Calculated properties

We ran vdW-DF2 on a neutral In vacancy (6-fold site) in Ba3Mg2In7 (C2/m) (36-atom cell, from the pure elements) (remark: doubtful: it includes the strain energy of another functional's geometry) and found that its formation enthalpy is 0.30 eV. We ran OFR2 on a neutral Te interstitial in MgZn7SeTe7 (Cm) (32-atom cell, from the pure elements) (remark: doubtful: it includes the strain energy of another functional's geometry) and found that its formation enthalpy is 2.28 eV. We ran HSE06 on a neutral S vacancy (3-fold site) in Rh3S8 (R-3) (33-atom cell, Rh-rich) (remark: doubtful: it includes the strain energy of another functional's geometry) and found that its formation enthalpy is 0.82 eV. We ran r²SCAN on a Vac_Zn^× center (site 1 of 2) in Cd1 Hg1 Se3 Zn1 (P1) (24-atom supercell, elemental reference states) (remark: doubtful: it includes the strain energy of another functional's geometry) and found that its formation enthalpy is 3.27 eV.